LDA predicts that N₂TaW (P3m1, trigonal) (ε_[0001] = -1%, uniaxial) has a theoretical energy gap of 0.00 eV. PBE gives NaGdO2 (I41/amd) (+3% biaxial strain in the (001) plane, other dimensions held) a theoretical energy gap of 3.01 eV. r²SCAN predicts that Ge₂NiPt₃Si₂ (Pm, monoclinic) has a theoretical energy gap of 0.00 eV. LDA predicts that MgCdZn2O4 (Pm) has a theoretical energy gap of 0.65 eV. LDA predicts that Mo₂SSe₇W₂ (P3m1, trigonal) has a theoretical energy gap of 0.60 eV. LDA predicts that Ca3Pb (Pm-3m) (+2% biaxial strain in the (110) plane) has a theoretical energy gap of 0.00 eV. vdW-DF gives Mo₃S₈V (Imm2, orthorhombic) a theoretical energy gap of 0.00 eV. HSE06@PBE gives a nanosheet of MoS₂Se₂W a theoretical energy gap of 1.99 eV. PBE predicts that Pt2SnSi (Pmc21) has a theoretical energy gap of 0.00 eV. r²SCAN+rVV10 gives FInO (Fddd, orthorhombic) (+6.75% shear deformation between [100] and [010]) a theoretical energy gap of 1.98 eV. HSE06@PBE predicts that Al3GaP4 (P-43m) (+1.5% uniaxial strain along [001], other dimensions held) has a theoretical energy gap of 2.29 eV. optB86b-vdW predicts that a nanosheet of HfSe₄Sn (uniaxial Δa/a0 = -2%, with a the shortest lattice vector) has a theoretical energy gap of 0.00 eV.